First-principles data

Compound & Symmetry & Case & Theory & N(E) within ~0.4 eV of E_F [states/eV per atom] \\
\hline
Y2SbTe & R-3m & - & DFT-LDA & 0.410 \\
Sr4TaTi3O12 & Im-3m & neutral interstitial B atom, 40 atoms per supercell & r2SCAN+SOC & 0.230 \\
CV2 & P-3m1 & - & vdW-DF3-opt1 & 0.623 \\
D022 NbPd3 & I4/mmm & Ta substituting for Nb, 1 in 9 & DFT (PBEsol) & 0.489 \\